Simulation summary

Formula; Space group; System; Theory; Remark; Result
reaction AlH3(N(CH3)3)* → AlH3* + N(CH3)3* on Al/Co-terminated CoAl(110) precovered with 3.3 CH2CHCH2 per nm²; -; in-plane cell area 0.91 nm²; harmonic transition-state theory on rev-vdW-DF2; "this method missed its lab check on clean surfaces' barriers; only an estimate, as no saddle converged; may be too fast, as any rise to the separated fragments isn't counted"; "log₁₀ of the forward rate constant k_f (s⁻¹) at 200 °C 9.3; log₁₀ of the forward rate constant k_f (s⁻¹) at 300 °C 10.0; log₁₀ of the forward rate constant k_f (s⁻¹) at 400 °C 10.6; base-10 logarithm of the reaction probability per incident gas molecule at 300 °C, if not blocked by the layer 0.0"
Lu-doped InGaZnO4 (R3m, 11.1% of Ga sites substituted, 1.4×10²¹ cm⁻³); -; crystal with layered Ga/Zn ordering, ordered array of neutral dopants, undoped r2SCAN cell; DFT (r2SCAN); not checked against measurements; "average relative lattice constant change expected on relaxing the supercell 0.464 %; c-axis lattice strain upon cell relaxation 0.491 %; lattice strain perpendicular to the c axis upon cell relaxation 0.450 %; relative change in lattice parameter per unit dopant concentration 3.40 Å³; computed lattice-strain contribution to the doping-induced band gap change -0.054 eV"
amorphous In-Zn-O with In:Zn = 1:5; -; "Zn atom (bonded to 5 O; 3.86 Å from the defect) at an O vacancy holding one H (charge +1; as H on metal; the missing O was bonded to 4 Zn; nearest metals Zn at 1.9 Å, Zn at 2.0 Å, Zn at 2.1 Å, Zn at 2.1 Å and Zn at 3.5 Å)"; LAK on r2SCAN geometries; "such values missed their lab check; a learned potential made the glass"; ⁶⁷Zn quadrupolar coupling constant C_Q 10.6 MHz
Ti2AlC; P63/mmc; interstitial Pt; DFT (r2SCAN); -; "Bader charge on Pt -3.51 e; atomic magnetic moment of platinum 0 Bohr magnetons; relaxation volume 13.5 Å³; closest Pt-Al contact 2.31 Å; closest Pt-Ti contact 2.85 Å"